Na₃Cd₂IrO₆ (C2/m) by r2SCAN -> magnitude of the Ir spin magnetic moment with spin-orbit coupling 0.75 μ_B, magnitude of the O spin magnetic moment with spin-orbit coupling 0.10 μ_B
Pt₂FeAl (Pmmm) by r2SCAN -> magnitude of the Pt spin magnetic moment with spin-orbit coupling 0.18 μ_B, magnitude of the Fe spin magnetic moment with spin-orbit coupling 3.28 μ_B